Relaxed structures from a DFT study of C on O's site next to Y on Hf's site in HfO2 (Pca21); at a 3-fold site of O

They can include metastable forms, forms that only their symmetry keeps from distorting, and reference structures, such as a clean host or a free molecule. Many lattices were held, and may come from another functional. Learned potentials proposed many of the starting structures, and made any amorphous part.

A supercell with the defect (1 C, 31 Hf, 63 O and 1 Y atoms, charge +1), relaxed in r2SCAN:
96
Lattice="10.4922 0 0 0 5.0301 10.1176 5.2461 -10.0602 0" pbc="T T T"
Hf 5.414 -8.885 0.005
Hf 13.299 -6.213 0.007
Hf 5.415 -3.869 0.041
Hf 2.786 -1.187 0.022
Hf 8.047 -1.148 0.023
O 11.886 -5.292 1.237
O 9.258 -4.848 1.225
O 1.455 -0.116 1.226
O 9.197 0.283 1.207
O 6.652 -5.243 1.278
O 4.02 -4.83 1.28
O 6.62 -0.215 1.261
O 4.031 0.194 1.269
O 5.95 -7.867 1.815
O 11.197 -7.903 1.801
O 8.602 -7.204 1.767
O 11.218 -2.998 1.752
O 8.534 -2.182 1.8
O 13.824 -7.146 1.868
O 5.954 -2.895 1.904
O 3.304 -2.16 1.853
Hf 10.334 -6.197 2.493
Hf 7.759 -3.883 2.476
Hf 12.924 -3.897 2.505
Hf 5.064 -1.172 2.509
Y 10.401 -1.169 2.522
Hf 2.47 1.192 2.53
Hf 7.697 1.199 2.472
Hf 5.098 -6.171 2.559
O 11.775 -5.3 3.776
O 6.491 -5.09 3.819
O 9.151 -4.851 3.754
O 3.839 -4.799 3.824
O 6.416 -0.143 3.762
O 3.854 0.201 3.8
O 9.137 0.308 3.785
O 1.304 -0.113 3.859
O 7.169 -7.809 4.318
O 9.802 -7.178 4.326
O 12.244 -2.786 4.276
O 15.083 -7.131 4.389
O 4.611 -2.162 4.375
O 7.2 2.101 4.411
O 7.652 -2.809 4.485
Hf 2.803 -1.164 5.048
Hf 7.947 -0.764 5.037
Hf 8.068 -6.174 5.064
Hf 13.306 -6.233 5.056
Hf 10.73 -3.999 5.113
Hf 5.373 -3.881 5.124
C 9.011 -2.579 5.117
Hf 5.363 1.213 5.075
Hf 10.709 1.213 5.063
O 11.916 -5.251 6.347
O 6.649 -5.239 6.333
O 14.527 -4.841 6.326
O 11.895 -0.209 6.328
O 4.006 0.18 6.327
O 9.264 0.247 6.339
O 9.285 -4.917 6.372
O 6.586 -0.143 6.406
O 8.629 -2.284 6.557
O 5.978 -2.858 6.873
O 11.203 -2.87 6.871
O 3.334 -2.19 6.857
O 0.708 2.149 6.895
O 5.93 2.177 6.897
O 3.329 2.829 6.859
O 8.562 2.881 6.905
Hf 10.314 -6.231 7.643
Hf 15.562 -6.225 7.606
Hf 7.68 -3.924 7.604
Hf 12.945 -3.858 7.619
Hf 5.064 -1.175 7.606
Hf 10.362 -1.151 7.566
Hf 2.462 1.16 7.594
Hf 7.674 1.225 7.657
O 6.465 -5.236 8.848
O 14.346 -4.847 8.832
O 11.717 -0.223 8.837
O 9.075 0.153 8.825
O 11.702 -5.215 8.863
O 9.065 -4.861 8.876
O 6.452 -0.19 8.889
O 3.847 0.19 8.865
O 7.157 -2.847 9.33
O 9.749 -2.211 9.287
O 12.413 -2.874 9.426
O 4.539 -2.172 9.405
O 1.933 2.15 9.396
O 7.154 2.17 9.443
O 9.786 2.855 9.409
O 4.548 2.859 9.455
Hf 10.642 -3.865 10.112
Hf 8.029 -1.182 10.098
Hf 10.677 1.159 10.096

A supercell with the defect (1 C, 31 Hf, 63 O and 1 Y atoms, charge +1), relaxed in HSE06:
96
Lattice="10.4922 0 0 0 5.0301 10.1176 5.2461 -10.0602 0" pbc="T T T"
Hf 5.411 -8.879 0.011
Hf 10.638 -8.89 0
Hf 13.297 -6.216 0.014
Hf 5.413 -3.864 0.05
Hf 2.785 -1.19 0.029
Hf 8.044 -1.152 0.033
O 11.896 -5.28 1.243
O 9.268 -4.856 1.23
O 1.462 -0.109 1.23
O 9.206 0.274 1.209
O 6.663 -5.233 1.281
O 4.03 -4.837 1.286
O 6.631 -0.204 1.267
O 4.04 0.184 1.271
O 11.233 -2.98 1.74
O 5.958 -7.857 1.802
O 11.207 -7.894 1.791
O 8.613 -7.215 1.753
O 3.317 -2.17 1.841
O 8.551 -2.195 1.787
O 13.834 -7.156 1.853
O 5.967 -2.882 1.891
Hf 10.335 -6.201 2.5
Hf 7.763 -3.882 2.481
Hf 12.923 -3.891 2.513
Hf 5.065 -1.174 2.517
Y 10.403 -1.163 2.524
Hf 2.47 1.197 2.535
Hf 7.699 1.203 2.476
Hf 5.099 -6.173 2.566
O 11.763 -5.289 3.781
O 6.478 -5.072 3.82
O 9.141 -4.865 3.756
O 3.826 -4.812 3.828
O 6.415 -0.142 3.772
O 3.847 0.191 3.802
O 9.13 0.301 3.786
O 1.297 -0.103 3.862
O 7.159 -7.795 4.303
O 9.793 -7.192 4.315
O 12.24 -2.778 4.267
O 15.073 -7.14 4.377
O 4.604 -2.175 4.363
O 7.19 2.112 4.394
O 7.68 -2.798 4.476
Hf 7.952 -0.767 5.043
Hf 8.068 -6.177 5.071
Hf 13.301 -6.237 5.062
Hf 10.73 -3.992 5.123
Hf 5.36 -3.885 5.135
C 9.009 -2.58 5.12
Hf 2.801 -1.165 5.054
Hf 5.365 1.215 5.082
Hf 10.708 1.217 5.067
O 6.657 -5.23 6.334
O 14.534 -4.855 6.332
O 11.906 -0.198 6.333
O 4.016 0.17 6.329
O 9.276 0.235 6.339
O 11.926 -5.237 6.35
O 9.294 -4.926 6.373
O 6.598 -0.132 6.412
O 8.629 -2.297 6.543
O 3.34 -2.201 6.844
O 3.336 2.818 6.846
O 5.979 -2.85 6.86
O 11.209 -2.859 6.864
O 0.716 2.159 6.882
O 5.937 2.19 6.884
O 8.568 2.867 6.892
Hf 10.312 -6.234 7.648
Hf 15.558 -6.231 7.615
Hf 7.674 -3.921 7.609
Hf 12.942 -3.852 7.628
Hf 5.064 -1.177 7.611
Hf 10.363 -1.151 7.572
Hf 2.461 1.164 7.6
Hf 7.672 1.228 7.665
O 14.328 -4.861 8.835
O 11.701 -0.21 8.84
O 9.061 0.143 8.826
O 6.449 -5.222 8.851
O 11.685 -5.203 8.867
O 9.049 -4.872 8.877
O 6.436 -0.179 8.894
O 3.832 0.178 8.868
O 7.146 -2.835 9.319
O 9.739 -2.22 9.275
O 12.403 -2.862 9.416
O 4.526 -2.183 9.392
O 1.92 2.163 9.382
O 7.141 2.183 9.431
O 4.535 2.847 9.44
O 9.774 2.842 9.396
Hf 8.027 -1.185 10.102
Hf 10.676 1.165 10.106

A supercell with the defect (1 C, 31 Hf, 63 O and 1 Y atoms, charge +1), relaxed in PBEsol:
96
Lattice="10.4922 0 0 0 5.0301 10.1176 5.2461 -10.0602 0" pbc="T T T"
Hf 5.415 -8.885 0.001
Hf 13.3 -6.211 0.005
Hf 5.416 -3.869 0.04
Hf 2.788 -1.188 0.021
Hf 8.048 -1.146 0.021
O 11.885 -5.288 1.239
O 9.258 -4.844 1.228
O 1.453 -0.117 1.229
O 9.198 0.282 1.211
O 6.652 -5.244 1.282
O 4.019 -4.829 1.285
O 6.619 -0.214 1.265
O 4.029 0.196 1.274
O 5.95 -7.869 1.812
O 11.198 -7.901 1.798
O 8.603 -7.202 1.764
O 11.217 -2.992 1.753
O 8.537 -2.177 1.797
O 13.825 -7.145 1.865
O 5.957 -2.895 1.899
O 3.306 -2.16 1.85
Hf 10.333 -6.194 2.491
Hf 7.761 -3.881 2.474
Hf 12.922 -3.897 2.503
Hf 5.064 -1.172 2.507
Y 10.399 -1.16 2.513
Hf 2.469 1.192 2.527
Hf 7.695 1.199 2.47
Hf 5.098 -6.17 2.558
O 11.776 -5.304 3.777
O 6.493 -5.089 3.823
O 3.84 -4.798 3.827
O 9.151 -4.847 3.758
O 6.416 -0.144 3.764
O 3.855 0.202 3.804
O 9.143 0.31 3.785
O 1.305 -0.119 3.859
O 7.168 -7.81 4.315
O 9.802 -7.175 4.323
O 12.254 -2.792 4.276
O 15.083 -7.131 4.387
O 4.614 -2.161 4.372
O 7.201 2.097 4.409
O 7.661 -2.808 4.484
Hf 2.808 -1.165 5.045
Hf 7.951 -0.76 5.036
Hf 8.069 -6.17 5.06
Hf 13.306 -6.232 5.053
Hf 10.733 -3.993 5.11
Hf 5.371 -3.883 5.124
C 9.001 -2.596 5.125
Hf 5.365 1.213 5.073
Hf 10.712 1.21 5.059
O 6.644 -5.244 6.337
O 14.522 -4.84 6.33
O 11.897 -0.208 6.33
O 4.007 0.181 6.331
O 9.265 0.248 6.344
O 11.911 -5.252 6.351
O 9.279 -4.91 6.378
O 6.586 -0.144 6.41
O 8.623 -2.287 6.545
O 5.976 -2.862 6.874
O 11.202 -2.867 6.866
O 3.334 -2.189 6.855
O 0.709 2.146 6.894
O 5.93 2.177 6.893
O 3.33 2.831 6.854
O 8.56 2.883 6.902
Hf 10.312 -6.229 7.639
Hf 15.559 -6.225 7.602
Hf 7.676 -3.929 7.604
Hf 12.942 -3.857 7.617
Hf 5.063 -1.175 7.605
Hf 10.362 -1.147 7.563
Hf 2.463 1.16 7.59
Hf 7.672 1.225 7.655
O 14.346 -4.844 8.836
O 11.718 -0.223 8.839
O 9.077 0.156 8.828
O 6.466 -5.239 8.853
O 11.702 -5.215 8.868
O 9.066 -4.86 8.882
O 6.453 -0.191 8.893
O 3.848 0.192 8.869
O 7.155 -2.848 9.329
O 9.746 -2.21 9.28
O 12.411 -2.874 9.423
O 4.537 -2.17 9.404
O 1.933 2.148 9.394
O 7.154 2.17 9.441
O 9.785 2.857 9.405
O 4.548 2.86 9.451
Hf 10.642 -3.864 10.11
Hf 8.029 -1.181 10.096
Hf 10.678 1.161 10.093

A supercell with the defect (1 C, 31 Hf, 63 O and 1 Y atoms, charge +1), relaxed in RPBE:
96
Lattice="10.4922 0 0 0 5.0301 10.1176 5.2461 -10.0602 0" pbc="T T T"
Hf 5.418 -3.872 0.03
Hf 2.788 -1.184 0.013
Hf 8.051 -1.145 0.014
O 11.872 -5.303 1.227
O 9.243 -4.834 1.215
O 1.437 -0.135 1.223
O 9.19 0.292 1.206
O 6.638 -5.256 1.272
O 4.006 -4.816 1.273
O 6.607 -0.228 1.252
O 4.015 0.21 1.263
O 5.936 -7.883 1.832
O 11.183 -7.917 1.816
O 8.586 -7.187 1.786
O 11.182 -3.02 1.784
O 8.514 -2.152 1.827
O 13.809 -7.128 1.889
O 5.935 -2.915 1.922
O 3.281 -2.141 1.874
Hf 10.332 -6.192 2.484
Hf 7.757 -3.878 2.466
Hf 12.92 -3.898 2.495
Hf 5.06 -1.172 2.496
Y 10.394 -1.173 2.517
Hf 2.464 1.186 2.52
Hf 7.697 1.198 2.463
Hf 5.098 -6.166 2.551
O 9.163 -4.833 3.747
O 6.421 -0.15 3.746
O 11.791 -5.317 3.767
O 6.51 -5.108 3.814
O 3.854 -4.777 3.817
O 3.863 0.215 3.795
O 9.158 0.317 3.774
O 1.306 -0.135 3.85
O 7.187 -7.832 4.339
O 9.821 -7.156 4.346
O 12.253 -2.796 4.287
O 15.103 -7.112 4.409
O 4.628 -2.141 4.391
O 7.221 2.077 4.436
O 7.639 -2.819 4.493
Hf 13.31 -6.229 5.047
Hf 2.807 -1.165 5.038
Hf 7.949 -0.758 5.02
Hf 8.068 -6.169 5.053
Hf 10.728 -3.996 5.096
Hf 5.385 -3.876 5.109
C 9.008 -2.581 5.111
Hf 5.364 1.21 5.067
Hf 10.712 1.208 5.054
O 6.636 -5.253 6.328
O 11.9 -5.267 6.339
O 14.515 -4.821 6.318
O 11.884 -0.22 6.319
O 3.994 0.195 6.322
O 9.253 0.263 6.335
O 9.272 -4.902 6.367
O 6.577 -0.162 6.396
O 8.627 -2.269 6.555
O 5.972 -2.872 6.887
O 11.193 -2.883 6.88
O 3.322 -2.173 6.872
O 0.693 2.13 6.919
O 5.914 2.155 6.919
O 3.314 2.85 6.881
O 8.546 2.904 6.926
Hf 10.315 -6.227 7.632
Hf 15.564 -6.219 7.594
Hf 7.684 -3.927 7.594
Hf 12.946 -3.862 7.607
Hf 5.064 -1.175 7.598
Hf 10.362 -1.149 7.555
Hf 2.464 1.158 7.586
Hf 7.676 1.221 7.646
O 6.486 -5.254 8.843
O 14.367 -4.827 8.828
O 11.735 -0.24 8.83
O 9.095 0.168 8.819
O 11.723 -5.231 8.856
O 9.085 -4.845 8.87
O 6.471 -0.206 8.879
O 3.866 0.207 8.859
O 7.172 -2.864 9.344
O 9.759 -2.197 9.297
O 12.429 -2.891 9.441
O 4.556 -2.154 9.424
O 1.953 2.127 9.423
O 9.807 2.877 9.43
O 7.178 2.148 9.465
O 4.569 2.881 9.477
Hf 5.417 -3.861 10.114
Hf 10.646 -3.868 10.102
Hf 8.031 -1.18 10.091
Hf 13.302 -1.179 10.114
Hf 10.677 1.156 10.086
